Compound	Symmetry	Case	Theory	Remark	Electron band mass [m0]
In2SSe2	Cc	-	DFT-HSE06	-	0.17
monoclinic In6AlAs2P5	Cm, No. 8	-	DFT (LDA)	-	0.04
monoclinic Pb2SnZnS4	Pm, No. 6	4 GPa	DFT-PBEsol	-	0.40
orthorhombic LiHTe	Pmc2_1, No. 26	-	rev-vdW-DF2	doubtful	0.46
tetragonal BaAl2HfO6	P4/mmm, No. 123	-	LAK	-	0.62
tetragonal Li2MgCdSb2	P-4m2, No. 115	-	DFT-PBEsol	-	0.11
orthorhombic LiSe	Cmce, No. 64	-	TASK	-	0.65
tetragonal CaNb2O6	P4/mmm, No. 123	-	DFT-r2SCAN	doubtful	0.43
monoclinic Pb5HgS6	C2/m, No. 12	-	DFT-PBEsol	-	0.20
orthorhombic PbSnS2	Amm2, No. 38	(001) in-plane biaxial strain of -0.5%	DFT (LDA)	doubtful: the gap is so narrow that the bands may be inverted	0.20
AlInSi2Te6	P312	-	DFT (LDA)	-	0.21
rhombohedral Zn2CrAl3O8	R-3m, No. 166	-	DFT-PBEsol	-	1.04
chalcostibite CuSbS2	-	-	DFT-PBEsol	-	0.73
C14H14N4O6	P-1	at 0.5 GPa	DFT (LDA)	-	4.24
monoclinic HfZr2S3Se3	Cm, No. 8	(001) in-plane biaxial strain of -0.8%	rev-vdW-DF2	doubtful	0.50
rhombohedral NaTaF6	R-3m, No. 166	-	DFT-r2SCAN	doubtful	2.40